Simulation summary

unsupported (001) nanosheet comprising 4 cationic layers of t-HfO2 (P42/nmc), clean slab, indexed to a 3.6 × 3.6 × 5.2 Å bulk cell by HSE06 on r2SCAN+rVV10 geometries (remark: not checked against measurements; it may have no barrier to the lower form; only metastable) -> surface energy (mean of both faces) 1.32 J/m2, total energy relative to the bulk m-phase (P21/c) 677.6 meV per cation, absolute electrostatic potential energy difference between the vacuum regions on either side of the slab 0.00 eV
antipolar Pbca ZrO2 (100) slab in vacuum (6 cation layers), indexing cell 10.1 Å × 5.3 Å × 5.1 Å, HCl uptake of 2 per 27 Å² per side by r2SCAN+rVV10 (remark: not checked against measurements) -> surface energy (mean of both faces, relative to the crystal and free HCl at 0 K) -0.28 J/m2, energy with respect to the bulk monoclinic (P21/c) phase and isolated HCl at 0 K -58.4 meV per cation, relative energy of the parent bulk polymorph, referenced to bulk monoclinic P21/c 21.0 meV per cation, E_ads per HCl on the clean slab (negative if exothermic) -2.007 eV
a free-standing (-111) film of 5 cation layers cut from monoclinic (P21/c) Hf0.5Zr0.5O2, Hf and Zr in alternate planes, with 4 × (O replaced by NH) on each face per 44 Å² cell by one-shot HSE06 on r2SCAN+rVV10 orbitals and geometries (remark: not checked against measurements) -> surface energy (mean of both faces, relative to the crystal and free NH3 and H2O at 0 K) 2.65 J/m2, excess energy over the bulk monoclinic (P21/c) polymorph and free NH3 and H2O molecules at 0 K 727.6 meV per cation, ΔE per O → NH substitution vs. the bare slab (NH3 in, H2O out, negative if favorable) 1.076 eV